Simulation summary

Within vdW-DF-C09, CsKBa2Sb2 (space group P-3m1) (1 + 1 superlattice) is found to have an electron effective mass m* of 0.31 m_e.
CaMgPb2P4 (space group I-4) (superlattice with a 1 + 1 repeat) was studied in PBEsol, where its electron effective mass m* equals 0.11 m_e.
Within PBEsol, Ca2LaScCu2Se6 (space group P-1) (superlattice with a 2 + 2 repeat) (remark: doubtful) is found to have an electron effective mass m* of 0.51 m_e.
Within PBEsol, Rb2K2AgAuP2 (space group C2) (superlattice with a 1 + 1 repeat) is found to have an electron effective mass m* of 0.32 m_e.